Simulation summary

SiN* → N* + Si* on Al-terminated γ-TiAl(110)
functional: rev-vdW-DF2
remark: not checked against measurements
surface reaction energy ΔE, each adsorbate in its own cell: -0.08 eV

amorphous Si₃N₄ with 4.3×10¹⁴ cm⁻² NH₂ and 4.3×10¹⁴ cm⁻² NH, reaction N-H* + Hf(NEtMe)4 → N-Hf(NEtMe)3* + HNEtMe (Hf(NEtMe)4 = tetrakis(ethylmethylamido)hafnium), lateral cell area: 2.33 nm²
functional: ωB97M-V//r2SCAN+rVV10
remark: not checked against measurements; its edge-sharing tetrahedra may be unusually reactive; one patch of a glass that a learned potential made; the slab has a lower form
reaction energy before product desorption, relative to the separated reactants: -1.47 eV
net reaction energy with reactants and products at infinite separation: -0.81 eV
ΔE, separated reactants → separated products, annealed surface: -1.11 eV
product desorption energy: 0.66 eV

the reaction RuOF3* → RuF3* + O* on Ru(0001)
functional: RPBE//rev-vdW-DF2
remark: this method puts whole depositions too far uphill
surface reaction energy ΔE, each adsorbate in its own cell: -0.72 eV

bare tungsten(110), reaction HfCp2Cl2 → C10H9Cl2Hf* + H* (by C-H scission; HfCp2Cl2 = dichlorobis(cyclopentadienyl)hafnium) at a full inhibitor layer of (dimethylamino)trimethylsilane (bound by SiMe3(NMe2) → SiC5H14N* + ½ H2; 2.0 per nm²), lateral cell area: 1.48 nm²
functional: r2SCAN+rVV10
remark: not checked against measurements; the inhibitors move aside, over an unknown barrier
reaction energy before product desorption, relative to the separated reactants: -1.37 eV

the reaction CH2C* → CH2* + C* on Sc/Si-terminated ScSi(010) (axes c < a < b)
functional: optB88-vdW//rev-vdW-DF2
remark: not checked against measurements; the program warned about an electronic state
surface reaction energy ΔE, each adsorbate in its own cell: 0.95 eV

SiCl₃CH₃(ads) → CH₃(ads) + SiCl₃(ads) on mixed-terminated (Ni/Si) NiSi(111)
functional: r2SCAN+rVV10//rev-vdW-DF2
remark: not checked against measurements
surface reaction energy ΔE, each adsorbate in its own cell: -1.34 eV

non-crystalline TiO₂ with 4.1 surface OH groups per square nanometer, reaction O-H* + HfCl4 → O-HfCl3* + HCl at a full inhibitor layer of trimethoxy(propyl)silane (bound by Si(nPr)(OMe)3 + H* → SiC5H13O2* + CH4O; 2.0 per nm²), less one molecule per cell,, lateral cell area: 1.46 nm²
functional: HSE06-D3(BJ)//r2SCAN+rVV10
remark: not checked against measurements; one patch of a glass that a learned potential made
reaction energy before product desorption, relative to the separated reactants: -1.45 eV
net reaction energy with reactants and products at infinite separation: -0.90 eV

a-Si:H with C_H = 10 at.% (simulation cell: H₁₂Si₁₀₈), reaction Si-H + H2O → Si-OH + H2 of one molecule with one Si-H bond, lowest among the bonds of this kind examined
functional: r2SCAN on r2SCAN+rVV10 geometries
remark: the same calculation in r2SCAN+rVV10 missed its lab check on reaction energies; a learned potential made the glass; some cells of the glass have a lower form
overall reaction energy from the separated molecule and glass to the reacted glass and gaseous by-product (negative if exothermic): -0.68 eV